DFT results

Calculations on O$_3$ on clean InP(110) (coverage 0.68 per nm², intact) with ωB97M-V//r2SCAN+rVV10 (remark: the same calculation in r2SCAN+rVV10 missed its lab check; at best metastable, as a reacted form is lower in r2SCAN+rVV10) yield an adsorption energy (negative if bound) of -1.35 eV.
With rev-vdW-DF2//r2SCAN+rVV10, we obtain for pyrrole adsorbed on hydroxylated monoclinic ZrO2(-111), with 4.5 bridging OH per nm² (coverage 0.75 per nm², intact) (remark: not checked against measurements) an adsorption energy (negative if bound) of -0.87 eV.
With ωB97M-V//r2SCAN+rVV10, we obtain for ZnEt2 adsorbed on bare Si0.5Ge0.5(100), with buckled dimers (p(2×2)) (coverage 0.82 per nm², intact) (remark: the same calculation in r2SCAN+rVV10 missed its lab check; one random arrangement of the alloy; at best metastable, as a reacted form is lower in r2SCAN+rVV10) an adsorption energy (negative if bound) of -0.89 eV.
With ωB97M-V//r2SCAN+rVV10, we obtain for benzene adsorbed on amorphous Al2O3 with 7.2 OH per nm² (coverage 0.90 per nm², intact) (remark: not checked against measurements; one small patch, and a learned potential made the glass; the surface is metastable, as it has a lower form) an adsorption energy (negative if bound) of -0.71 eV.
With RPBE//rev-vdW-DF2, we obtain for AlBr on the (111) surface of molybdenum (remark: the same calculation in rev-vdW-DF2 missed its lab check; some starts fell apart, so it may be short-lived) an adsorption energy (negative if bound) of -3.14 eV and a formation energy (against Al(s), HBr(g) and H2(g)) of -2.83 eV.
With ωB97M-V//r2SCAN+rVV10, we obtain for Mo(NMe2)4 adsorbed on amorphous SiO2 with 4.1 OH per nm² (coverage 0.69 per nm², intact) (remark: the same calculation in r2SCAN+rVV10 missed its lab check; one small patch, and a learned potential made the glass; the surface is metastable, as it has a lower form; at best metastable, as a reacted form is lower in r2SCAN+rVV10) an adsorption energy (negative if bound) of -1.30 eV.
With vdW-DF2, we obtain for thiophene adsorbed on bare Ru(0001) (coverage 0.99 per nm², intact) (remark: the same calculation in r2SCAN+rVV10 missed its lab check; at best metastable, as a reacted form is lower in r2SCAN+rVV10) an adsorption energy (negative if bound) of -1.18 eV.
Calculations on SiMe3Cl adsorbed on hydroxylated monoclinic HfO2(-111), with 2.3 terminal OH and 2.3 bridging OH per nm² (coverage 0.76 per nm², intact) with RPA+rSE@PBEsol//r2SCAN+rVV10 (remark: not checked against measurements; at best metastable, as a reacted form is lower in r2SCAN+rVV10) yield an adsorption energy (negative if bound) of -0.83 eV.
With rev-vdW-DF2//r2SCAN+rVV10, we obtain for trisilylamine adsorbed on hydroxylated bixbyite Y2O3(111), with 3.1 bridging OH per nm² (coverage 0.52 per nm², intact) (remark: not checked against measurements) an adsorption energy (negative if bound) of -1.46 eV.
With r2SCAN+rVV10//rev-vdW-DF2, we obtain for CH$_3$CH$_2$OH on the (111) surface of nickel (remark: the same calculation in rev-vdW-DF2 missed its lab check) an adsorption energy (negative if bound) of -0.83 eV and a formation energy (against CH4(g), H2O(g) and H2(g)) of 1.01 eV.
Calculations on TiBr3 adsorbed on Al-terminated γ-TiAl(110) with RPBE//rev-vdW-DF2 (remark: the same calculation in rev-vdW-DF2 missed its lab check; may include the slab's own magnetism) yield an adsorption energy (negative if bound) of -1.80 eV and a formation energy (against Ti(s), HBr(g) and H2(g)) of -4.70 eV.
Calculations on c-CH$_2$CH$_2$CH$_2$CH$_2$CH$_2$CH$_2$/Cu(111) with optB88-vdW//rev-vdW-DF2 (remark: the same calculation in rev-vdW-DF2 missed its lab check) yield an adsorption energy (negative if bound) of -0.61 eV and a formation energy (against CH4(g) and H2(g)) of 3.21 eV.